First-principles data

formula; symmetry; method; result
orthorhombic Ta₅Ge; Cmmm; r²SCAN; "average Bader charge of Ta 0.22 e; average Bader charge of Ge -1.09 e"
orthorhombic KLiPuSe₃; Cmcm; HSE06; calculated min. direct gap 1.30 eV